Computed values

We ran DFT (LDA) on a 2D form of Sn3CuO4 (I4mm) (1L nanosheet) and found that its magnetic moment is 0.00 μB/atom.